Relaxed structures from a DFT study of N on O's site near the interface of SiO2 on Si3N4

They can include metastable forms and reference structures, such as a clean host or a free molecule. Learned potentials proposed many of the starting structures, and made any amorphous part.

A periodic cell (H22N163O149Si194, charge -1), relaxed in HSE06:
528
Lattice="11.3 11.3 0 -11.3 11.3 0 0.0291 0.0511 25.4063" pbc="T T T"
O -4.99 10.146 0.147
O 6.264 10.106 0.138
Si -4.434 8.624 0.244
Si 6.915 8.606 0.245
Si -8.069 9.737 0.312
Si 3.224 9.711 0.311
O -0.806 10.585 0.321
O 10.556 10.63 0.316
O -2.287 5.893 0.364
N 1.786 6.47 0.354
N -0.584 7.868 0.437
N -2.447 17.289 0.383
N 1.801 17.787 0.358
N -0.558 19.222 0.477
Si -1.664 2.248 0.698
Si -1.681 13.58 0.692
O 5.011 5.912 0.806
N 4.187 8.35 0.822
N -7.092 8.373 0.812
O 5.003 17.223 0.793
N 1.676 9.265 0.876
N 1.703 20.579 0.889
O -0.22 2.954 0.952
O -0.226 14.26 0.954
Si 1.159 2.042 1.076
N 3.776 11.135 1.089
N -7.508 11.151 1.097
Si 1.143 13.342 1.062
Si -5.14 16.082 1.058
Si 6.127 16.094 1.084
N -3.001 3.091 1.293
Si 3.498 3.842 1.34
Si -5.78 10.912 1.296
Si 5.509 10.893 1.284
N -3.019 14.393 1.308
Si 3.475 15.142 1.333
Si -1.287 6.614 1.412
Si -1.347 17.908 1.372
N -5.021 12.331 1.643
N 6.27 12.325 1.619
O 2.556 2.563 1.701
O 2.552 13.852 1.678
N -6.204 14.804 1.731
N 5.089 14.811 1.722
N -4.667 7.962 1.83
N 6.639 7.971 1.836
N -2.031 12.18 1.825
N 9.271 12.172 1.832
Si -0.679 11.14 1.877
Si 10.64 11.137 1.882
N -0.093 5.513 2.012
Si 1.529 6.139 1.976
N -0.094 16.827 2.018
Si 1.509 17.441 1.976
Si -3.518 12.9 2.097
Si 7.777 12.888 2.075
N 0.685 0.901 2.23
N 0.68 12.191 2.213
N 2.724 4.976 2.348
N 2.717 16.275 2.343
N -4.186 5.278 2.43
Si -6.262 8.417 2.375
Si 5.046 8.411 2.373
N -4.235 16.569 2.476
Si 1.302 9.198 2.572
Si 1.309 20.499 2.577
Si 5.519 13.45 2.716
Si -5.773 13.461 2.733
Si -3.265 3.887 2.801
N -0.318 9.781 2.849
N -6.091 10.052 2.809
N 5.2 10.053 2.808
Si -3.272 15.209 2.807
N -2.15 7.105 2.899
H -1.03 9.065 2.932
Si -7.537 11.023 2.891
Si 3.755 11.016 2.88
Si -3.879 18.213 2.938
N -2.137 18.43 2.941
H -1.016 20.357 2.921
N -0.309 21.085 2.859
Si -3.904 6.919 2.952
N 1.468 7.55 3.082
N 1.487 18.855 3.09
N -4.218 13.843 3.433
N 7.075 13.84 3.41
Si -0.32 4.621 3.462
H 3.653 6.858 3.456
N -8.912 10.192 3.519
N 2.378 10.187 3.511
Si -0.326 15.934 3.451
H 3.605 18.212 3.47
N -6.99 12.565 3.643
N 4.305 12.566 3.629
N -1.811 3.849 3.74
N -6.892 7.481 3.684
N 4.401 7.491 3.691
N 0.87 14.73 3.745
N -1.811 15.153 3.743
Si 0.71 1.7 3.837
N 0.875 3.431 3.751
Si 0.706 13.002 3.824
Si 2.373 15.545 3.847
Si 2.382 4.241 3.85
H -1.574 1.865 4.096
H -1.567 13.189 4.101
N -0.836 12.585 4.446
N -0.833 1.289 4.459
Si -1.646 6.717 4.534
Si -1.645 18.024 4.547
N -0.141 5.999 4.649
N -4.478 7.373 4.578
N 6.829 7.373 4.583
N 2.41 5.665 4.738
Si 1.344 6.92 4.723
N 2.414 16.969 4.736
N -0.139 17.299 4.668
Si 1.338 18.219 4.725
N -9.342 12.445 4.915
N 1.956 12.442 4.901
N 3.428 3.524 5
N 3.426 14.824 4.992
N -2.862 5.554 5.117
Si -9.407 10.72 5.1
Si 1.888 10.719 5.093
Si -7.775 13.161 5.106
Si 3.521 13.161 5.097
N -2.857 16.85 5.143
Si -6.061 7.199 5.154
Si 5.249 7.204 5.151
H -3.877 13.759 5.197
H 7.414 13.76 5.199
Si -2.272 4.018 5.454
Si -2.267 15.315 5.456
N 0.321 10.413 5.671
N 0.326 21.712 5.679
N -2.041 7.78 5.843
Si -1.02 11.613 5.776
Si 10.282 11.605 5.781
Si -3.518 6.847 5.919
Si -3.52 18.145 5.926
N -2.038 19.071 5.875
Si 3.308 4.988 5.961
N 4.864 5.666 6.025
N -3.234 14.003 5.963
N 8.058 14.011 5.959
Si 3.306 16.284 5.957
N 4.867 16.96 6.02
N 1.854 7.696 6.214
N -8.232 10.142 6.246
N 3.064 10.141 6.238
N 1.86 18.995 6.217
N -2.382 10.682 6.273
N 8.919 10.68 6.279
H -0.434 16.272 6.349
H -0.45 4.992 6.359
H -5.75 10.664 6.434
H 5.548 10.667 6.424
N -6.239 8.269 6.55
N 5.059 8.273 6.551
N -1.106 15.573 6.644
N -1.125 4.295 6.651
N -7.123 12.831 6.688
N 4.174 12.831 6.68
Si -7.947 8.52 6.795
Si 3.353 8.52 6.791
Si -2.01 9.085 6.889
Si -2.014 20.381 6.902
Si -7.024 11.13 6.974
Si 4.274 11.129 6.965
N -0.573 0.848 7.322
N -0.573 12.149 7.318
N 2.281 5.167 7.375
N -4.3 6.553 7.395
Si 0.35 10.637 7.375
N 2.286 16.466 7.375
Si -5.51 16.573 7.432
Si 5.792 16.569 7.429
N -4.306 17.857 7.404
Si 0.352 21.937 7.383
Si -3.831 13.79 7.548
Si 7.466 13.788 7.549
Si 1.832 6.79 7.739
N -3.611 9.161 7.734
N 7.684 9.166 7.745
Si -3.324 10.895 7.743
Si 7.975 10.895 7.745
N -5.237 14.844 7.655
N 6.062 14.841 7.651
Si 1.835 18.089 7.74
Si -4.977 8.133 7.843
Si 6.319 8.136 7.845
N -0.545 9.282 7.948
N -4.507 12.17 7.919
N 6.792 12.17 7.915
N -0.545 20.587 7.959
N -9.671 11.507 8.145
N 1.627 11.503 8.14
Si -6.622 13.846 8.086
Si 4.676 13.843 8.081
Si -1.046 3.792 8.241
Si -1.042 15.089 8.239
N 0.587 3.155 8.276
N 3.165 7.69 8.324
N 0.591 14.451 8.284
N 3.169 18.989 8.327
Si 0.531 1.492 8.41
Si 0.53 12.789 8.41
N -2.374 2.715 8.505
N -2.373 14.015 8.509
Si 1.959 4.062 8.63
Si 1.96 15.361 8.63
N -7.088 10.844 8.703
N 4.21 10.844 8.695
N 4.909 16.84 8.85
N 4.901 5.539 8.852
N 0.586 6.95 8.94
N -8.034 14.385 8.881
N 3.269 14.386 8.88
N 0.592 18.251 8.943
N -2.426 11.16 9.183
N 8.872 11.164 9.185
Si -5.639 11.671 9.233
Si 5.659 11.669 9.229
Si 0.24 8.603 9.294
Si 0.243 19.903 9.297
Si 4.297 7.015 9.436
Si -8.708 10.969 9.432
Si 2.591 10.967 9.427
Si 4.302 18.313 9.435
N -5.679 8.145 9.459
N 5.613 8.148 9.461
N -1.078 4.859 9.585
Si -1.893 12.756 9.576
Si 9.408 12.757 9.577
N -1.074 16.158 9.582
H -6.023 16.285 9.611
H 5.281 16.281 9.607
N -6.207 13.158 9.709
N 5.093 13.156 9.705
N 1.691 9.547 9.861
N 1.694 20.847 9.864
N -0.213 1.264 9.97
N -0.214 12.558 9.968
H -1.926 4.833 10.129
H -1.928 16.143 10.117
N 1.709 4.83 10.163
Si 0.248 5.74 10.197
N 1.711 16.13 10.163
Si 0.25 17.04 10.198
N -4.834 10.649 10.295
N 6.462 10.651 10.296
Si -7.737 13.595 10.412
Si 3.564 13.594 10.41
Si -3.249 11.178 10.671
Si 8.047 11.183 10.672
N -8.893 12.293 10.668
N 2.407 12.292 10.663
Si -5.428 9.137 10.835
Si 5.869 9.139 10.836
N -0.394 8.68 10.887
N -0.391 19.98 10.89
N 3.864 6.492 11.03
H -2.499 7.039 11.036
N -2.859 12.873 10.975
N 8.442 12.878 10.976
N 3.868 17.79 11.029
H -2.497 18.339 11.037
Si 2.928 5.022 11.345
Si 2.93 16.321 11.345
Si 0.652 0.855 11.367
Si 0.652 12.155 11.364
Si 1.175 9.209 11.458
Si 1.177 20.509 11.46
N -7.632 14.775 11.709
N 3.669 14.773 11.707
N -0.13 6.251 11.835
Si -1.324 7.537 11.763
N -0.127 17.551 11.837
Si -1.322 18.837 11.765
O -4.247 8.743 11.915
O 7.05 8.744 11.915
N -6.822 9.167 11.906
N 4.475 9.169 11.91
N -2.591 10.755 12.226
N 8.705 10.758 12.226
Si -7.531 7.633 12.309
Si 3.766 7.635 12.311
N -10.348 10.673 12.271
N 0.951 10.673 12.268
N 2.04 8.014 12.394
N 2.044 19.314 12.395
Si -2.215 12.467 12.484
Si 9.084 12.469 12.484
N -0.511 1.587 12.591
N -0.511 12.889 12.589
O 2.235 5.418 12.775
O 2.239 16.719 12.775
Si 1.156 6.616 12.927
O -5.697 16.038 12.933
O 5.606 16.035 12.929
Si 1.158 17.916 12.928
Si -3.857 9.936 12.992
Si 7.441 9.937 12.993
N -5.207 11.059 13.026
N 6.091 11.06 13.027
Si -6.773 14.833 13.249
Si 4.527 14.832 13.248
N -1.687 8.164 13.315
Si -6.68 10.236 13.305
Si 4.618 10.238 13.309
N -1.687 19.465 13.315
H -1.12 8.98 13.514
O -8.027 11.117 13.509
O 3.27 11.118 13.512
H -1.12 20.282 13.514
O -5.888 13.54 13.586
O 5.41 13.54 13.586
N -6.637 7.05 13.744
N 4.659 7.052 13.748
O -3.257 12.936 13.664
O 8.041 12.939 13.663
Si -9.588 10.743 13.788
Si 1.709 10.745 13.787
Si -5.286 5.959 13.905
O -3.84 6.75 13.881
Si -4.788 12.442 13.947
Si 6.512 12.443 13.947
Si -5.288 17.264 13.909
O -3.843 18.055 13.885
Si 0.117 1.876 14.13
Si 0.119 13.182 14.127
O 1.175 3.085 14.202
O 1.183 14.386 14.193
O 0.841 6.885 14.505
Si -2.887 7.939 14.512
O 0.843 18.187 14.507
Si -2.886 19.243 14.514
O 3.595 3.728 14.608
N -3.727 9.44 14.642
N 7.573 9.443 14.642
O -10.359 11.868 14.613
O 0.936 11.87 14.612
O 3.598 15.031 14.608
O 1.518 9.428 14.669
O 1.525 20.727 14.674
N -6.445 9.541 14.887
N 4.855 9.545 14.892
O -1.051 2.134 15.192
Si -6.773 7.914 15.234
Si 4.523 7.918 15.238
O -1.045 13.457 15.189
O -5.093 5.158 15.311
O -5.094 16.463 15.315
Si 2.242 3.288 15.418
Si 1.534 8.024 15.449
Si 2.243 14.594 15.415
O -4.903 11.828 15.459
O 6.398 11.831 15.46
Si 1.541 19.322 15.452
Si -5.012 10.19 15.621
Si 6.29 10.193 15.624
O 3.053 7.632 15.822
O 3.059 18.925 15.818
O -2.189 7.756 15.954
O -2.184 19.064 15.955
O -8.876 13.175 16.245
O 2.415 13.182 16.246
O -5.66 7.393 16.318
O 5.635 7.395 16.324
O 1.535 15.676 16.446
O 1.533 4.366 16.454
Si -4.963 5.963 16.702
Si -4.961 17.268 16.706
Si -1.056 1.976 16.792
O -0.795 5.791 16.818
Si -1.059 13.297 16.789
O -0.79 17.104 16.826
O 0.82 8.244 16.87
O 0.838 19.541 16.879
O -2.554 12.873 17.15
Si -1.998 6.784 17.228
O -5.151 9.962 17.231
O 6.16 9.968 17.234
O 8.758 12.836 17.168
Si -1.994 18.096 17.233
O 0.095 0.962 17.269
O -3.473 6.093 17.326
O 0.083 12.272 17.267
O -3.469 17.403 17.325
Si 0.21 4.661 17.39
Si -9.6 12.196 17.374
Si 1.688 12.201 17.372
Si 0.219 15.975 17.394
O -0.723 3.363 17.506
O -9.325 10.575 17.487
O 1.956 10.579 17.48
O -0.712 14.676 17.512
O -5.813 16.417 17.736
O 5.476 16.416 17.731
Si 1.203 9.257 18.091
Si 1.229 20.55 18.102
O -6.605 14.097 18.391
O 4.691 14.089 18.386
Si -3.32 13.085 18.546
O -1.634 7.498 18.648
Si -5.462 10.769 18.61
Si 5.844 10.767 18.617
Si 7.98 13.084 18.552
O -4.016 14.546 18.622
O 7.284 14.547 18.584
O -0.226 9.696 18.717
O -4.457 11.995 18.684
O 6.841 12.001 18.705
O -9.026 12.874 18.729
O 2.272 12.867 18.73
Si 5.81 15.207 18.734
O -1.634 18.815 18.651
O -0.199 20.992 18.731
O -6.912 11.467 18.76
O 4.388 11.459 18.758
Si -5.488 15.216 18.751
O 0.578 5.076 18.89
O 0.6 16.392 18.889
Si -7.464 12.946 19.138
Si 3.834 12.937 19.138
O 2.068 8.407 19.19
O 2.108 19.702 19.193
Si -1.325 8.833 19.539
Si -1.314 20.144 19.549
O -2.234 12.758 19.684
O 9.053 12.798 19.714
O -2.749 9.547 19.765
O 8.568 9.572 19.774
O -5.264 9.836 19.924
O 6.046 9.834 19.926
O 3.782 6.54 20.158
O 5.752 15.932 20.167
O -5.564 15.952 20.176
O 3.844 17.865 20.212
Si 0.723 4.958 20.492
Si 2.474 7.461 20.464
Si 0.737 16.267 20.494
Si 2.511 18.77 20.482
O 1.827 3.801 20.718
O -7.383 13.409 20.679
O 3.92 13.399 20.679
O 1.852 15.115 20.711
O 1.278 6.436 20.908
Si -3.931 9.83 20.851
Si 7.377 9.828 20.861
O 1.318 17.738 20.911
O -0.695 8.732 21.041
Si 4.804 5.635 21.062
Si 4.845 16.909 21.08
O -0.684 20.046 21.05
Si -2.317 12.273 21.227
Si 8.978 12.277 21.245
O -0.659 4.529 21.278
O -0.644 15.838 21.269
Si 3.124 3.246 21.509
O -3.624 11.311 21.479
O 7.674 11.315 21.491
Si 3.131 14.539 21.51
O -1.053 11.338 21.592
O 10.252 11.355 21.599
O 2.861 8.428 21.714
O 2.883 19.75 21.725
O 3.974 4.553 21.943
O 5.685 6.627 21.941
O -5.5 6.524 21.979
O -4.039 8.701 22.005
O 7.269 8.7 22.008
O -2.325 13.689 21.996
O 8.971 13.689 22.04
O 4.006 15.831 21.953
Si -0.458 9.939 22.133
Si -0.446 21.254 22.141
O 1.119 10.239 22.362
O -10.165 10.26 22.355
Si -1.259 3.542 22.461
Si -1.279 14.858 22.454
O -8.644 13.767 22.817
O 2.649 13.767 22.816
Si -4.49 7.397 22.88
Si 6.786 7.377 22.855
O -0.01 2.696 23.01
Si -9.103 9.207 22.972
Si 2.186 9.183 22.966
O -0.02 13.995 22.982
O -3.308 17.665 23.154
O -3.21 6.484 23.283
O -1.169 9.449 23.494
O -1.138 20.772 23.506
Si 1.413 2.956 23.693
O -1.982 4.325 23.682
O 1.462 4.633 23.747
Si 1.391 14.254 23.677
O -2.016 15.602 23.663
O 1.453 15.93 23.747
O 1.266 8.133 23.796
O 1.29 19.456 23.807
O 3.685 6.547 24.029
O 3.675 17.844 24.013
O -8.068 9.836 24.064
O 3.216 9.806 24.062
Si -2.969 5.36 24.439
N -5.191 7.784 24.392
N 6.139 7.77 24.397
Si -3.012 16.662 24.447
Si 2.548 5.511 24.595
Si 2.529 16.814 24.594
H -1.763 13.138 24.729
H 9.544 13.126 24.73
O 1.511 1.909 24.923
O 1.487 13.206 24.909
O -4.377 4.763 25.022
O -4.453 15.968 24.965
Si -6.597 7.164 25.138
Si -1.344 9.266 25.087
Si -1.308 20.597 25.106
O 3.341 4.234 25.199
Si 4.735 7.155 25.15
O 3.346 15.547 25.193
O -2.862 8.876 25.342
Si 1.072 7.988 25.39
O 8.454 9.034 25.363
Si 1.075 19.307 25.402
